Calculated properties

| formula | space group | system | theory | remark | ∫(ρ↑ − ρ↓) dV over the atom's Voronoi cell [electrons] |
|---|---|---|---|---|---|
| HfO2 | Pca21 | Ti on Hf's site, charge -1, spin 1/2, about C1 symmetry, nucleus: Hf with 7 O at 2.05 to 2.27 Å, 3.54 Å from the atom with the most spin | r2SCAN on HSE06 geometries | the electron may be partly the host's own | 0.001 |
| 4H-SiC | P63mc | interstitial Ir, 4H polytype, charge +2, spin 1/2, about Cs symmetry, nucleus: Si with 4 C at 1.87 to 1.88 Å, 3.76 Å from the atom with the most spin | PBEsol on HSE06 geometries | this charge is never the stable one; sensitive to the k-mesh | 0.024 |